Calculated properties

At the rev-vdW-DF2 on r²SCAN+rVV10 geometries level, one Na atom on a free-standing octahedral (1T) PtSe2 monolayer missing one Se atom from the upper face and a nearest Se atom from the lower face (remark: the same calculation in r2SCAN+rVV10 missed its lab check) shows a binding energy at the global-minimum site with respect to the free atom, positive if bound of 2.45 eV, a transition-state energy for penetration relative to the free atom of -0.76 eV, an energy of the lowest-energy site referenced to the adatom on the pristine sheet of -0.96 eV and a relative energy of the pass-through transition state (zero: adatom on pristine sheet) of 0.74 eV. At the LAK on r²SCAN geometries level, an O atom (bonded to 3 Ga at 1.85 to 2.01 Å) in a-GaZnO (Ga:Zn = 2:1) (quenched sample no. 1, free of defects) (remark: such values missed their lab check; a learned potential made the glass) shows a ¹⁷O quadrupolar coupling constant C_Q of 4.55 MHz. According to LDA on r²SCAN+rVV10 geometries, a free-standing HfO2 slab (parent phase: polar orthorhombic Pca21, orientation: (111), cation layers: 2) (polar axis ∥ c, double-sided H2O adsorption at 4 per 45 Å² per face) (remark: the same calculation in r2SCAN+rVV10 missed its lab check; includes the effect of the field from its faces' net charge) has an E_ads per H2O on the clean slab (negative if exothermic) of -1.552 eV. At the r²SCAN+rVV10 level, Mg/Si co-doped zinc-blende GaN (25% Mg and 25% Si, as fractions of cation sites) (cell and ions relaxed to zero stress, single Ga24Mg12Si12N48 SQS cell) shows a mean Bader charge on Ga atoms of 1.64 e, a mean Bader charge on Si atoms of 3.13 e, a mean Bader charge on Mg atoms of 1.69 e and a mean Bader charge on N atoms of -2.03 e. According to ωB97M-V//ωB97X-D3(BJ), the gas-phase dissociative ionization e⁻ + InH2(NMe2) → InH2⁺ + NMe2 + 2 e⁻ (remark: not checked against measurements) has a thermochemical threshold E_th(0 K) of 9.36 eV. According to r²SCAN-D4/SMD//B3LYP-D4, Ge-Si bond oxidation in SiGe (modeled as a GeH(GeH3)(SiH3)-SiH3 cluster) by peracetic acid (PAA) in aqueous solution (microsolvated by 3 additional waters, 1 mol/L etchant, concerted oxidation) (remark: this method missed its lab check; the change with temperature is unreliable; ωB97M-V's barriers for Ge and SiGe are far above those from measured etch rates) has a lg(k/s⁻¹) per bond from Eyring theory at 80 °C and c(etchant) = 1 mol/L of 0.9. According to scalar-relativistic r²SCAN, the S + S system (two neutral atoms in free space) (lowest-energy electronic solution found, vs. two non-interacting atoms) (remark: not checked against measurements) has a pair potential V(r) at r = 1.6 Å of -2.560 eV and a pair potential V(r) at r = 1.8 Å of -4.657 eV. According to ωB97M-V//ωB97X-D3(BJ), the gas-phase dissociation Mo(NtBu)F⁺ → MoF⁺ + NtBu (remark: not checked against measurements) has a ΔE_diss(0 K) of 5.07 eV. At the RPBE//rev-vdW-DF2 level, NiCp adsorbed on Al/Ni-terminated NiAl(110) precovered with 0.6 Ni(Cp) per nm² (slab cell with a surface area of 1.64 nm²) (remark: the same calculation in rev-vdW-DF2 missed its lab check on clean surfaces) shows an E_f [reference phases: Ni(s), CH4(g), H2(g)] of 6.23 eV. At the ωB97M-V/SMD//B3LYP-D4 level, the aqueous cleavage of the Si-Si bond of SiF-Si across the dimer of a nine-atom cage cut from Si(100) and capped with H (a cluster model of silicon) by HF (3 further explicit waters, etchant at 1 mol/L, associative path) (remark: this method missed its lab check) shows a ΔE‡_elec(gas) contribution to ΔG‡ (25 °C) of 56.9 kJ/mol, an implicit solvation term in ΔG‡ (25 °C) of -44.2 kJ/mol, a vibrational zero-point term in the activation Gibbs energy at T = 25 °C of 3.8 kJ/mol, a ΔH‡_thermal (25 °C, excl. ZPE) of 2.0 kJ/mol and a ΔG‡ − ΔH‡ at 25 °C (entropic term, −TΔS‡) of 47.9 kJ/mol. At the rev-vdW-DF2 level, CHOH adsorbed on Ru(0001) precovered with 1.9 (Cp) per nm² (1.59 nm² cell) (remark: an adsorbed state may be short-lived) shows a Bader net charge Q_ads of -0.48 e, a Δφ on adsorption of -0.08 eV and a wavenumber of the stiffest harmonic adsorbate mode of 3479 cm⁻¹. According to HSE06 on r²SCAN geometries, an In atom (bonded to 6 O; 3.61 Å from the defect) at interstitial H (charge -1; as H on metal; nearest metals In at 1.8 Å, In at 2.2 Å, In at 2.8 Å, In at 3.4 Å and In at 3.5 Å) in In2O3 with an amorphous structure (remark: such values missed their lab check, which had only other elements; a learned potential made the glass; usually not the lowest form at this charge; the sign means little, as η is near 1) has a ¹¹⁵In C_Q of -192 MHz. At the r2SCAN level, substitutional Os on the Al site in sapphire (aluminum oxide) (M_tot = 2 μ_B at q = +3, M_tot = 3 μ_B at q = +2) (remark: one charge would lose its carrier to a band; such values missed their lab check) shows an effective phonon energy ħΩ in charge state +3, along the +3/+2 configuration coordinate of 62 meV, a Franck–Condon relaxation energy in charge state +2 after a vertical transition from charge state +3 of 0.90 eV, a Huang–Rhys factor for lattice relaxation after the charge-state change +3 → +2, evaluated in charge state +2 of 11, an effective phonon energy ħΩ in charge state +2, along the +3/+2 configuration coordinate of 66 meV and a spectral width of the emission at T = 0 K (e⁻ capture, initial q = +3) of 0.66 eV. At the optB88-vdW//rev-vdW-DF2 level, scission of surface-bound CHCHCH into surface-bound C2H2 and CH on Ni(111) (remark: not checked against measurements) shows an energy of reaction with all species adsorbed separately of -0.23 eV. According to r²SCAN+rVV10 on rescaled r²SCAN geometries, one iodine atom captured by a single vacancy in rhodium metal (Rh) (Fm-3m, cubic) (I coordinated by 12 Rh, vacancy formation energy included, I referenced to gas-phase I2) (remark: not checked against measurements) has a solution energy E_sol excluding zero-point energy of 2.25 eV and an energy of solution corrected for zero-point vibrations using r2SCAN frequencies of 2.27 eV. At the r²SCAN+rVV10 level, a single Ru adatom on the Ta(110) surface shows a closest Ta separation at the diffusion saddle point (lowest-barrier hop) of 2.36 Å, a transition-state height above the clean surface's topmost atom, for the lowest-barrier hop of 1.78 Å, a Bader charge at the saddle point of the lowest-barrier hop of -0.91 e and a magnitude of the adatom's Hirshfeld magnetic moment (spin only) at the easiest hop's transition state of 0.00 μB. According to HISS, a Si dangling bond (backed by two Ge and one O) with added NH2 near the interface of HfO2/SiO2 on Si0.75Ge0.25(001) strained to Si (0.4 Å into Si0.75Ge0.25 from interface 4, bottom Si0.75Ge0.25 (001) face / SiO2) (remark: one site in one model; the site was built around H, so may be tight; a lower structure may be missing; not checked against measurements) has a free-radical NH2 binding energy (positive for binding), total charge 0 unchanged of 4.38 eV, a binding energy (positive if bound) relative to a free NH2 radical (Fermi level at the VBM of Si0.75Ge0.25) of 4.31 eV, a binding energy (positive if bound) relative to a free NH2 radical (Fermi level at mid-gap of Si0.75Ge0.25) of 4.38 eV and a binding energy (positive if bound) relative to a free NH2 radical (Fermi level at the CBM of Si0.75Ge0.25) of 4.25 eV. At the CCSD(T)//ωB97X-D3(BJ) level, the gas-phase dissociative ionization e⁻ + LaCl2(OMe) → LaCl2⁺ + OCH3 + 2 e⁻ (remark: not checked against measurements) shows a thermochemical threshold E_th(0 K) of 11.01 eV. At the RPBE level, a single Al adatom on Ti(0001) (remark: the same calculation in r2SCAN+rVV10 missed its lab check on barriers) shows a hopping diffusion barrier E_hop along the lowest-barrier direction of 0.089 eV. According to harmonic transition-state theory on rev-vdW-DF2, SiICH2CHCH2* → CH2CHCH2* + SiI* on Ni-terminated δ-Ni2Si(100) (lattice parameters b < a < c) (remark: this method missed its lab check on barriers; a bond is so stretched that an adsorbate may be little more than its pieces; the saddle has no imaginary mode on a rigid slab; an earlier saddle may be higher) has a log₁₀(k_−1/s⁻¹), reverse step, per site with θ = 1 for each reacting adsorbate, T = 300 °C of 6.9. At the vdW-DF2 level, P(OEt)3 adsorbed on bare Cu(111) (coverage 0.67 per nm², intact) shows a d_min(P_ads-Cu_surf) of 2.37 Å. At the ωB97M-V//ωB97X-D3(BJ) level, HC3N⁺ → CH⁺ + NCC (gas phase) (parent molecule: cyanoacetylene) (remark: not checked against measurements) shows a ΔE_diss(0 K) of 8.43 eV. According to r²SCAN+rVV10, 4-atom Mg cluster on the W(110) surface (most stable cluster geometry obtained, surface reaction not included) (remark: this method missed its lab check) has an island binding energy per atom with respect to well-separated adatoms (> 0 if bound) of 0.04 eV, a formation energy per metal atom (reference: bulk metal) of -0.66 eV, a binding energy per atom relative to free atoms (positive = bound) of 2.47 eV and a ΔE of fission into supported clusters of size 2 and 2 of 0.11 eV. At the r2SCAN level, ruthenium aluminide (RuAl) (Pm-3m, cubic) ((100) biaxial tension, equal in-plane strains, zero out-of-plane normal stress) (remark: run without spin, though a magnetic state lies lower at the highest stress; past the first instability in r2SCAN) shows a stiffness of the softest long-wavelength acoustic mode at 12% biaxial strain of 40.0 GPa and a stiffness of the softest long-wavelength acoustic mode at 14% biaxial strain of 31.2 GPa. According to a collision-limit estimate on ωB97M(2)//PBE0-D3(BJ), the gas-phase reaction W(C2Me2)(CO)5 → W(CO)5 + butyne (C2Me2: 2-butyne, butyne: 2-butyne) (remark: not checked against measurements) has a log10 of an upper bound on the high-pressure rate constant in s⁻¹ at 200 °C of 2.5, a log10 of an upper bound on the high-pressure rate constant in s⁻¹ at 300 °C of 5.2 and a log10 of an upper bound on the high-pressure rate constant in s⁻¹ at 400 °C of 7.1. According to vdW-DF2, Ta(NMe2)5 adsorbed on TiN(111), with a full layer of O in the places of the next N (intact molecule, surface coverage 0.68 nm^-2) (remark: not checked against measurements; partly dissociated, with a bond stretched by over 18%; an idealized termination; a bond of the surface opens) has an adsorption energy E_ads (negative = exothermic) of -2.22 eV. According to r2SCAN, rock salt Al0.75Sc0.25N with Hf on 12.5% of the cation sites and compensating vacancies on 4.17% of the cation sites (stress-free, one quasi-random Al28Sc12Hf6N48 cell) (remark: the same calculation in r2SCAN+rVV10 missed its lab check) has a relative energy (wurtzite phase = 0) of 95.8 meV per formula unit. According to r²SCAN+rVV10, the reaction Si-H + H2O → Si-OH + H2 of one molecule with one Si-H bond in hydrogenated amorphous silicon carbide (a-SiC:H, 42 at.% H, Si40C44H60 cell) (attack at Si with bonds of 1.49 Å to H and 1.86, 1.90 and 1.92 Å to C, leaving H attached to 1 Si, at one 1.49 Å bond selected for a low-energy TS) (remark: barely checked against measurements; the glass is a bond-switching model; probably about 0.2 eV too low, to judge by coupled cluster on molecules) has an energy of the activated complex relative to the free gas and the bare glass of 1.19 eV and a barrier to reaction from the molecule's energetically most favourable state beside the bond of 1.61 eV. According to r2SCAN, an O atom (bonded to 3 In and 2 Zn; 3.43 Å from the defect) at an O vacancy (charge 0; the missing O was bonded to 2 In and 2 Zn; nearest metals In at 1.5 Å, Zn at 1.9 Å, In at 2.6 Å, Zn at 3.0 Å and Zn at 3.0 Å) in a-InZnO (In:Zn = 1:2) (remark: not checked against measurements; a learned potential made the glass; with the core hole its sign may differ) has an initial-state ΔBE(O 1s) vs. the O mean in the defect-free film of 0.21 eV and an O 1s binding energy shift without final-state effects, relative to the same atom in the absence of the defect of -0.04 eV. According to ωB97M(2)//PBE0-D3(BJ), the gas-phase reaction [Hf(nPr)4]2 → 2 Hf(nPr)4 (remark: not checked against measurements) has a dissociation enthalpy (T = 298 K) of 78.5 kJ/mol. According to HSE06 ΔSCF on r²SCAN geometries, an In atom (neighbours O at 2.14, 2.19, 2.21 and 2.27 Å; H at 1.84 Å; nearest metal Ga at 3.13 Å; 1.84 Å from the defect) at an O vacancy holding one H (charge +1; as H on metal; the missing O was bonded to 2 In, 1 Ga and 1 Zn; nearest metals In at 2.1 Å, In at 2.3 Å, Ga at 2.3 Å, Zn at 3.0 Å and Zn at 3.4 Å) in amorphous In-Ga-Zn oxide (In:Ga:Zn = 2:1:3) (remark: not checked against measurements; a learned potential made the glass; without the cell's charged background, about 0.2 eV higher per unit of positive charge) has an In 3d binding energy relative to the average for indium in the defect-free film of 0.25 eV. According to r²SCAN+rVV10, Cl2 on Si(110) whose top Si atoms each carry one H (intact molecule, surface coverage 0.80 nm^-2) (remark: at best metastable, as a reacted form is lower in r2SCAN+rVV10) has a closest-contact distance between adsorbate Cl and surface H atoms not bonded to each other of 2.24 Å and a largest change in Cl-Cl bond length on adsorption of 0.034 Å.